Calculated properties

PrGeSi (Imma) by r²SCAN → N_5d(EF) of Pr in states/(eV·Pr atom) 0.43, N_4s(EF) of Ge in states/(eV·Ge atom) 0.10, N_4p(EF) of Ge in states/(eV·Ge atom) 0.24, N_3p(EF) of Si in states/(eV·Si atom) 0.21
V4W4Cr (I4/mmm) by r²SCAN → N_3d(EF) of V in states/(eV·V atom) 0.95, N_5d(EF) of W in states/(eV·W atom) 0.42, N_3d(EF) of Cr in states/(eV·Cr atom) 0.56